Simulation summary

Compound  Case  Method  Remark  Result
bare HfO₂(1̄11) (monoclinic)  reaction MeOH → OMe* + H* (dissociative adsorption), simulation cell of area 1.31 nm²  r2SCAN+rVV10  charges from the smooth valence density  AIM charge of the reacting Hf atom in the transition structure 2.67 e; AIM charge of the reacting H atom in the transition structure 0.64 e
(100) HfF₄  ligand transfer F* + SiBr4 → Br* + SiFBr3, which hands Br to a top Hf atom (originally bonded to 6 F), cell area 1.52 nm²  r2SCAN+rVV10  -  atomic charge of the reacting Hf atom at the transition state from Bader analysis 2.86 e; atomic charge of the reacting F atom at the transition state from Bader analysis -0.85 e; atomic charge of the reacting Si atom at the transition state from Bader analysis 2.70 e; atomic charge of the reacting Br atom at the transition state from Bader analysis -0.56 e